* Ba2PuO3N [Immm]: r2SCAN meta-GGA formation energy -2.62 eV/atom
* NaCoS2 [P-3m1]: r2SCAN meta-GGA formation energy -0.84 eV/atom
* FrK2As [Fm-3m]: r2SCAN+rVV10 formation energy -0.44 eV/atom
* Ba2Bi3Sb2 [C2/m]: r2SCAN+rVV10 formation energy -0.64 eV/atom
* Zr4CoAl [P4/mcc]: r2SCAN meta-GGA formation energy -0.24 eV/atom
* VPd8 [I4/mmm]: r2SCAN meta-GGA formation energy -0.17 eV/atom
* BaAg3Te3 [P63/m]: r2SCAN+rVV10 formation energy -0.57 eV/atom
* La6MgCu2 [Immm]: r2SCAN meta-GGA formation energy -0.07 eV/atom
* Ag4AuTe5 [I4/m]: r2SCAN+rVV10 formation energy -0.03 eV/atom
* Mg2Pd5Au [Pbam]: r2SCAN meta-GGA formation energy -0.49 eV/atom
* U3ZrSb5 [P63/mcm]: r2SCAN+rVV10 formation energy -0.73 eV/atom
* PbTiV2O8 [Cc]: r2SCAN meta-GGA formation energy -2.57 eV/atom
* Cs3VO2S2 [Imm2]: r2SCAN+rVV10 formation energy -1.89 eV/atom
* CH6Br3CaP [P1]: r2SCAN+rVV10 formation energy -0.76 eV/atom
* K2TeSe3 [P21/c]: r2SCAN+rVV10 formation energy -0.83 eV/atom
* La2YCo9 [R-3m]: r2SCAN meta-GGA formation energy 0.01 eV/atom
* Ba2Cu2CoAmO7 [Pmmm]: r2SCAN+U formation energy -2.09 eV/atom
* SrCa2Ag [Pnma]: r2SCAN meta-GGA formation energy -0.16 eV/atom
* SeI2 [Fd-3m]: r2SCAN+rVV10 formation energy 0.16 eV/atom
* TiMn2Fe [F-43m]: r2SCAN meta-GGA formation energy -0.03 eV/atom
* HfTi5Rh6 [Immm]: r2SCAN meta-GGA formation energy -0.82 eV/atom
* BaMg6Ga2 [P4/mmm]: r2SCAN meta-GGA formation energy -0.22 eV/atom
* PdTi3Se6 [R-3]: r2SCAN meta-GGA formation energy -1.17 eV/atom
* AgGa3Cr8Se16 [P-4m2]: r2SCAN meta-GGA formation energy -0.77 eV/atom
* Li2MnP4O12 [Pnma]: r2SCAN+U formation energy -2.49 eV/atom
* Ba2SrPd4Sb3 [P-4m2]: r2SCAN+rVV10 formation energy -0.90 eV/atom
* LaPd2Cu3 [Cmmm]: r2SCAN meta-GGA formation energy -0.47 eV/atom
* Rb2AcNpTe4 [P2/m]: r2SCAN+rVV10 formation energy -1.59 eV/atom
* KAg5F8 [P1]: r2SCAN meta-GGA formation energy -1.49 eV/atom
* MgMn2I6 [C2/m]: r2SCAN+U+rVV10 formation energy -0.97 eV/atom
* KMnScS3 [Cmcm]: r2SCAN meta-GGA formation energy -1.71 eV/atom
* Cr5FeIr6 [Immm]: r2SCAN meta-GGA formation energy -0.25 eV/atom